Computed values

According to r2SCAN, cesium palladium telluride (CsPdTe) [Pnma] has a magnetization M of 0.00 μB per atom.
At the r2SCAN level, the Ac-Cd compound AcCd2 [P6/mmm] (remark: the magnetic order is undecided) shows a magnetization M of 0.03 μB per atom.
At the r2SCAN level, zinc beryllium telluride (ZnBe4Te5) [I-4m2] shows a magnetization M of 0.00 μB per atom.
At the r²SCAN+rVV10 level, NH4H2PO4 [P212121] shows a magnetization M of 0.00 μB per atom.
At the r²SCAN+U level, copper palladium oxide (Cu2Pd3O5) [P42/m] shows a magnetization M of 0.00 μB per atom.
According to r²SCAN+rVV10, KNa2As [Fm-3m] has a magnetization M of 0.00 μB per atom.
According to r²SCAN+rVV10, LiBa2Bi [Fm-3m] has a magnetization M of 0.00 μB per atom.
At the r2SCAN level, ZnHg3Mg4Li8P8 [P-4m2] shows a magnetization M of 0.00 μB per atom.
At the r2SCAN level, ScHf4Ir3Pt2Sn2Bi2Te [Imm2] shows a magnetization M of 0.00 μB per atom.
According to r2SCAN, HfCo8 [I4/mmm] has a magnetization M of 1.40 μB per atom.
At the r²SCAN+rVV10 level, Hg6GeTe4S4 [F-43m] shows a magnetization M of 0.00 μB per atom.
At the r2SCAN level, Ti4WN5 [I4/m] shows a magnetization M of 0.00 μB per atom.